Simulation summary

r2SCAN+SOC run on HgZn2O3 (Fdd2), (010) surface plane, thickness t = 5.1 Å (remark: doubtful: it includes the strain energy of another functional's geometry) finished: specific surface energy = 0.63 J/m2
HSE06 run on BaIr2 (P4332), copper-on-iridium substitution, 1 in every 16 substituted finished: density of states N(E) averaged over approximately EF ± 0.4 eV = 0.451 states/eV per atom